DFT results

Zn₂Sb(BO₃)₃ (C2/c, #15), (100) face / band alignment in G0W0 (on r²SCAN's bands) / IP (G0W0): 9.33 eV / G0W0 electron affinity of the most stable surface: 4.09 eV